Simulation summary

orthorhombic Co₁₂Si₁₈H in Amm2, NSP calculation
functional: r²SCAN
density: 5.33 g/cm^3
cohesive energy: 4.87 eV/atom
DOS(E_F): 0.346 per eV per atom

calcium-ferrite-type CaGa2O4 in Pnma
functional: r²SCAN
density: 5.63 g/cm^3
cohesive energy: 5.18 eV/atom

cubic HfGe in Fm3̄m
functional: r²SCAN
density: 10.50 g/cm^3
cohesive energy: 5.81 eV/atom
DOS(E_F): 0.209 per eV per atom

BaLa2Ta2N6 in I4/mmm
functional: r²SCAN
density: 8.05 g/cm^3
energy relative to the most stable decomposition products: 25 meV per atom
cohesive energy: 6.45 eV/atom
DOS(E_F): 0.04 per eV per atom

TaBeGa in C2/m
functional: r²SCAN
density: 10.91 g/cm^3
energy relative to the most stable decomposition products: -46 meV per atom
cohesive energy: 5.21 eV/atom
DOS(E_F): 0.11 per eV per atom

PbMn2F6 in Pnma
functional: r2SCAN+U
density: 5.40 g/cm^3
energy relative to the most stable decomposition products: 3 meV per atom

Ca2Cu6P5 in I4/mmm
functional: r2SCAN+rVV10
density: 5.32 g/cm^3
energy relative to the most stable decomposition products: 0 meV per atom
cohesive energy: 4.17 eV/atom
DOS(E_F): 0.17 per eV per atom

rhombohedral CrTa₁₁N₁₂ in R32
functional: PBEsol
density: 14.66 g/cm^3
energy relative to the most stable decomposition products: 37 meV per atom
DOS(E_F): 0.16 per eV per atom

trigonal HgSb₂O₆ in P3̄1m
functional: r²SCAN
density: 7.50 g/cm^3
energy relative to the most stable decomposition products: -11 meV per atom
cohesive energy: 3.79 eV/atom

cubic Ta₇Al in Im3̄m
functional: r²SCAN
density: 15.17 g/cm^3
energy relative to the most stable decomposition products: 56 meV per atom
cohesive energy: 7.48 eV/atom
DOS(E_F): 0.96 per eV per atom

monoclinic Mg₃Au₆Zn in P2₁/m
functional: r²SCAN
density: 12.84 g/cm^3
energy relative to the most stable decomposition products: 7 meV per atom
cohesive energy: 3.15 eV/atom
DOS(E_F): 0.26 per eV per atom

tetragonal thorium oxyselenide in P4/nmm
functional: optB86b-vdW
density: 9.51 g/cm^3
energy relative to the most stable decomposition products: -106 meV per atom
measured: density = 9.49 g/cm³ (PbFCl type, X-ray density, X-ray diffraction)